First-principles data

With r2SCAN meta-GGA, we obtain for Si on Hf's site next to W on Hf's site in monoclinic HfO2 (P21/c) (net spin 1 μB at charge +3 and 0 μB at charge +2) (remark: the same atoms are lower as another defect; one charge would lose its carrier to a band; the host also self-traps holes; such energies were too low in their lab check) a vertical optical transition energy for hole ionization at q = +3 of 0.82 eV.